interstitial H in non-crystalline Ga-Zn oxide of metal ratio Ga:Zn = 1:1, 162-atom model no. 6 / HISS + transition-state theory with r²SCAN prefactors (remark: a learned potential made the glass; the activation energy is too high, to judge by measurements) / Arrhenius E<sub>a</sub> of defect diffusivity D, charge +1, 100–400 °C 1.31 eV / log10 of the frequency factor D<sub>0</sub> for diffusion in cm²/s, charge +1, 100–400 °C -1.8
a-In–Ga–Zn–O with cation ratio In:Ga:Zn = 2:1:2, In atom (bonded to 6 O at 2.13 to 2.46 Å), pristine, quenched model 1 / r²SCAN with semicore states (remark: such values missed their lab check, which had only other elements; a learned potential made the glass) / quadrupole coupling constant C_Q of ¹¹⁵In 128 MHz
TiSi (titanium monosilicide) (Pnma), tungsten on the titanium site / r2SCAN (remark: not checked against measurements) / E<sub>f</sub> − E<sub>f</sub>,min for W sites, Ti-rich limit bounded by zero native defect formation energy 0.94 eV / E<sub>f</sub> − E<sub>f</sub>,min for W sites, Si-rich limit bounded by zero native defect formation energy 0.00 eV / relative formation energy of W (most stable site = 0) at chemical potentials midway between the two limits 0.00 eV
Ge DB backed by three O atoms near the Ge(001)/GeO<sub>2</sub> interface, 3.7 Å into the amorphous GeO2 from interface 2, total charge 0, reaction: Ge• + HCl → Ge-Cl + H / RPBE (remark: one path at one site in one model; the released atom ends up bonded, not free; an end point may not be fully relaxed; not checked against measurements) / reaction energy from isolated reactants to isolated products 1.98 eV
ScAl intermetallic (Pm-3m), fluorine in an interstitial position, most stable position, F coordination: 2 Al + 4 Sc, F source: F<sub>2</sub>(g) / r2SCAN (remark: not checked against measurements) / solution energy E<sub>sol</sub> excluding zero-point energy -3.13 eV / heat of solution with zero-point correction -3.12 eV
cyclo[C(CH2CH3)CH2CH2CHCHCH] adsorbed on Mo(110) / RPBE//rev-vdW-DF2 (remark: the same calculation in rev-vdW-DF2 missed its lab check on binding energies) / G<sub>ads</sub> (harmonic), 10 Pa, 200 °C 0.69 eV / G<sub>ads</sub> (harmonic), 10 Pa, 300 °C 1.00 eV / G<sub>ads</sub> (harmonic), 10 Pa, 400 °C 1.30 eV
hydrogen interstitial close to the amorphous HfO<sub>2</sub>/amorphous In<sub>2</sub>O<sub>3</sub> interface, site in a-HfO<sub>2</sub> at 5.4 Å from interface no. 2, bound to 1 O in the +1 state and to 2 Hf in the -1 state / TASK (remark: one site in one model; the same calculation in HSE06 missed its lab check) / defect effective U parameter centered on charge state 0 -4.12 eV
Cu(111) with 1.1 F/nm² on the terrace, etch step *CuF + *F → CuF2(g) (the Cu is an adatom, and takes F from the terrace), cell area 0.88 nm² / RPBE//r²SCAN+rVV10 (remark: not checked against measurements; a higher saddle may lie on the way; the open-shell product is less sure) / overall barrier including desorption (largest rise from any state to a later one) 1.88 eV
anatase titanium dioxide (I4<sub>1</sub>/amd), diffusion of titanium-site tungsten via titanium vacancies, path: the lowest for long-range travel along one line, charge -2 / r2SCAN (remark: not checked against measurements) / lowest eigenvalue of the saddle-point elastic dipole tensor relative to the orientation-averaged ground state (positive for lattice expansion) -8.7 eV / middle eigenvalue of ΔP = P<sub>saddle</sub> − ⟨P<sub>ground</sub> state⟩, with ⟨ ⟩ the average over orientations (positive for lattice expansion) -8.3 eV / highest principal value of the activation elastic dipole tensor (saddle point minus orientation-averaged ground state, positive for expansion) 11.0 eV
amorphous Al<sub>2</sub>O<sub>3</sub> with 7.2 OH/nm², reaction O-H* + Mo(NtBu)2(NMe2)2 → O-Mo(NtBu)2(NMe2)* + HNMe2 (Mo(NtBu)2(NMe2)2 = bis(tert-butylimido)bis(dimethylamido)molybdenum) at a full inhibitor layer of butylphosphonic acid (bound by BuPO3H2 + OH* → PC4H10O3* + H2O; 5.4 per nm²), less one molecule per cell,, supercell area of 1.11 nm² / optB88-vdW//r²SCAN+rVV10 (remark: not checked against measurements; crowded by its periodic images; from a constrained structure, not a true saddle; one patch of a glass that a learned potential made; the reference layer relaxed to a lower form; the slab has a lower form) / reaction barrier from the adsorbed state 9.03 eV
amorphous SiO2 with 4.1 OH per nm², reaction O-H* + SiH3(nBu) → O-SiH2(nBu)* + H2 (SiH3(nBu) = butylsilane), 1.45 nm² cell, gas at 10 Pa / transition-state theory on HSE06-D3(BJ)//r²SCAN+rVV10 (remark: r2SCAN+rVV10 missed its lab check on sticking probabilities; one patch of a glass that a learned potential made; the slab has a lower form) / Arrhenius activation energy at 250 °C, relative to the adsorbed state 1.46 eV / decadic logarithm of the rate coefficient in s⁻¹ for reaction out of the adsorbed state at 250 °C -2.9 / log10 of the reverse rate constant in s⁻¹ at 250 °C -12.0 / log10 γ (γ = reaction probability per collision) at 250 °C -13.2
B-tantalum pentoxide, molybdenum in an interstitial position, Δμ<sub>i</sub> = 0 for all elements, relative to the elemental phases / HSE06 (remark: a lower state may be missing; a hybrid suits this metal reservoir poorly; not checked against measurements) / defect formation energy E^f for a mid-gap Fermi level -1.63 eV / ground-state defect charge for E<sub>F</sub> − E<sub>V</sub> = E<sub>g</sub>/2 4 e / formation energy in the +5 charge state with the Fermi level at the valence band maximum -13.40 eV / formation energy in the +4 charge state with the Fermi level at the valence band maximum -11.15 eV / formation energy in the +3 charge state with the Fermi level at the valence band maximum -8.48 eV / formation energy in the +2 charge state with the Fermi level at the valence band maximum -5.03 eV